Calculated properties

HfO2/SiO2 doped with Al on (001)-oriented Si, Si atom (bonded to 4 Si at 2.33 to 2.37 Å; 1.8 Å into the Si from the Si/SiO2 interface at the channel's upper face) in a stack by HSE06 (remark: one small model of the interface) -> intrinsic-atomic-orbital (IAO) charge of Si (ground state) -0.15 e
asymmetric 71° grain boundary (1 0 1)/(-4 3 -5) in D022 Al3Ti by r2SCAN -> radius of the largest interstitial hole, to the nearest nucleus 2.22 Å
4H-SiC(11-20) with all other sites capped by H, reaction SiH4(g) → SiH3* + H* (dissociative adsorption; SiH3 goes to the C atom and H to the Si atom) at two bonded surface atoms (bare Si and bare C), 1.07 nm² cell by ωB97M-V//r²SCAN+rVV10 (remark: r2SCAN+rVV10 missed its lab check on barriers) -> activation barrier (from the adsorbed state) 0.17 eV, transition-state energy (relative to the separated reactants) -0.27 eV, reverse barrier 2.62 eV, overall barrier (largest rise from any state to a later one) 0.17 eV
adsorbed N(CH3)2 on Si-terminated PtSi(011), with lattice axes ordered b < a < c, 1.58 nm² cell by RPBE//rev-vdW-DF2 (remark: not checked against measurements) -> mean formation energy per adsorbate (0.6 per nm², against CH4(g), NH3(g) and H2(g)) 1.41 eV, mean formation energy per adsorbate (1.9 per nm², against CH4(g), NH3(g) and H2(g)) 1.47 eV, mean formation energy per adsorbate (2.5 per nm², against CH4(g), NH3(g) and H2(g)) 1.51 eV, mean formation energy per adsorbate (3.2 per nm², against CH4(g), NH3(g) and H2(g)) 1.55 eV, mean formation energy per adsorbate (3.8 per nm², against CH4(g), NH3(g) and H2(g)) 1.60 eV, mean formation energy per adsorbate (4.4 per nm², against CH4(g), NH3(g) and H2(g)) 1.72 eV
aqueous-phase F⁻ attack that cleaves the Si–N bond of the SiN_x model cluster Si(OH)3-NHSiH3, 3 further explicit waters, etchant at 1 mol/L, associative path by ωB97M-V/C-PCM//B3LYP-D4 (remark: this method missed its lab check; the change with temperature is unreliable; ωB97M-V's Si-N barriers are far below those from measured etch rates) -> log10 of the Eyring rate per bond in s⁻¹ (80 °C, 1 mol/L of etchant) 2.0
substitutional Sb at the Si site 4.4 Å below the Co/Si-terminated CoSi(100) surface by r²SCAN+rVV10 on rescaled rev-vdW-DF2 geometries (remark: the same calculation in rev-vdW-DF2 missed its lab check on pure metals; the slab may have a lower magnetic state; the clean slab may be magnetic) -> substitution energy (Sb taken from gaseous SbH3 minus 3/2 H2, Si returned to solid Si) 1.54 eV
gaseous CuI2⁺, triplet, cation of: copper diiodide by ωB97X-D3(BJ) (remark: a ground state's spin is unsure) -> harmonic wavenumber (mode 1 of 4 in ascending order) 44 cm-1, harmonic wavenumber (mode 2 of 4 in ascending order) 45 cm-1, harmonic wavenumber (mode 3 of 4 in ascending order) 127 cm-1, harmonic wavenumber (mode 4 of 4 in ascending order) 260 cm-1
elementary step SiHF* → SiH* + F* at the Ni/Si-terminated (111) surface of NiSi by harmonic transition-state theory on RPBE//rev-vdW-DF2 (remark: the surface itself rearranges) -> log10 of the forward rate constant in s⁻¹ (200 °C) 6.5, log10 of the forward rate constant in s⁻¹ (300 °C) 7.5, log10 of the forward rate constant in s⁻¹ (400 °C) 8.2, log10 of the backward rate constant in s⁻¹ (300 °C, per site at unit coverages) 0.5
L12 Zn3Nb, (110) top surface, current along [001], single crystal with fully diffuse surfaces by r²SCAN + a Boltzmann size-effect model (remark: not checked against measurements; its bulk resistivity comes from a calculation that missed its lab check) -> thin-film resistivity at 295 K (5 nm thick) 29.2 μΩ cm, thin-film resistivity at 295 K (10 nm thick) 20.4 μΩ cm, thin-film resistivity at 295 K (20 nm thick) 15.8 μΩ cm
molybdenite (molybdenum(IV) sulfide) in #194, substitutional F on the S site, 2H polytype, at the measured lattice, charge -1, atom: S with 3 Mo at 2.39 to 2.43 Å, 3.5 Å from the defect by r2SCAN -> Bader charge of S (ground state) -0.67 e, change in the Bader charge of S (from the perfect crystal) -0.04 e
e + GeOBr2 → O + GeBr2+ + 2e (dissociative ionization, gas phase) by B2GP-PLYP-D3(BJ)//ωB97X-D3(BJ) (remark: not checked against measurements) -> thermochemical threshold energy at 0 K 13.01 eV
an isolated pair of neutral I and Ba atoms, lowest electronic state found, relative to the separate atoms by scalar-relativistic CCSD(T) (remark: not checked against measurements; less sure, as one determinant describes the pair poorly) -> interaction energy (0.8 Å apart) 820.5 eV